F6PdPt (R-3), +1% axial strain in the [0001] direction
functional: DFT (r2SCAN)
near-Fermi-level density of states (DOS, window half-width ≈ 0.2 eV): 1.093 states/eV per atom

AgAl3CuPt (Pmm2)
functional: HISS
near-Fermi-level density of states (DOS, window half-width ≈ 0.2 eV): 0.302 states/eV per atom

CoMoPt2 (P4/mmm)
functional: LDA+SOC
near-Fermi-level density of states (DOS, window half-width ≈ 0.2 eV): 1.240 states/eV per atom
maximum local spin moment: 1.763 Bohr magnetons
maximum magnitude of the site-projected orbital moment: 0.112 Bohr magnetons

PdNiGe (P4/nmm), +1.5% biaxial strain in the (110) plane
functional: hybrid DFT (HSE06)
near-Fermi-level density of states (DOS, window half-width ≈ 0.2 eV): 0.137 states/eV per atom
strain energy Es: 6.080 meV per atom
direction-averaged in-plane stress σip (positive for tension): 4.721 GPa

Mo2PdTi3 (P4/mmm)
functional: DFT (PBEsol)
near-Fermi-level density of states (DOS, window half-width ≈ 0.2 eV): 1.021 states/eV per atom
direction-averaged Drude plasma frequency: 4.726 eV
ωp (basal plane): 5.114 eV
Drude ħω_p (c-axis component): 3.837 eV
bulk resistivity × MFP, directional mean: 8.733 10⁻¹⁶ Ω m²
resistivity–mean free path product in the basal plane: 7.467 10⁻¹⁶ Ω m²

NiCuAl2 (P3m1)
functional: OFR2
near-Fermi-level density of states (DOS, window half-width ≈ 0.2 eV): 0.419 states/eV per atom
mean magnitude of the group velocity on the Fermi surface: 5.497 10⁵ m/s

As4CuHf2 (P-4m2)
functional: DFT (r2SCAN)
near-Fermi-level density of states (DOS, window half-width ≈ 0.2 eV): 0.175 states/eV per atom

Ba3Ca (Fm-3m)
functional: HSE03
near-Fermi-level density of states (DOS, window half-width ≈ 0.2 eV): 1.494 states/eV per atom
mean magnitude of the group velocity on the Fermi surface: 2.056 10⁵ m/s

V4CP2N (P-3m1)
functional: r²SCAN+SOC
near-Fermi-level density of states (DOS, window half-width ≈ 0.2 eV): 0.568 states/eV per atom

CuInSn (R-3m)
functional: hybrid DFT (HSE06)
near-Fermi-level density of states (DOS, window half-width ≈ 0.2 eV): 0.305 states/eV per atom

IrPdZr6 (I4/mmm), cell parameters taken from Ti6IrPd
functional: WC
near-Fermi-level density of states (DOS, window half-width ≈ 0.2 eV): 0.712 states/eV per atom

Al2Zr (P6/mmm), -1.5% axial strain in the [1-100] direction
functional: vdW-DF3-opt2
near-Fermi-level density of states (DOS, window half-width ≈ 0.2 eV): 0.388 states/eV per atom
mean magnitude of the group velocity on the Fermi surface: 6.277 10⁵ m/s
strain energy Es: 2.109 meV per atom
applied uniaxial stress (σ > 0 for tension): -2.657 GPa